monoclinic HfO2 (space group P21/c), Sr on Hf's site next to a vacancy of O, charge -1, spin 1/2, on the O site with 3 Hf at a mean 2.08 Å, about C1 symmetry, nucleus: Hf with 7 O at 2.03 to 2.25 Å, 3.52 Å from the atom with the most spin by HSE06 (remark: hardly checked against measurements for such a metal; the orbital term is left out, and may be large; the isotropic part lacks core polarization) => ¹⁷⁷Hf principal hyperfine coupling constant (smallest in magnitude) 14.9 MHz, principal component of A(¹⁷⁷Hf) with the second-largest magnitude 15.4 MHz, ¹⁷⁷Hf A-tensor eigenvalue of largest magnitude 17.1 MHz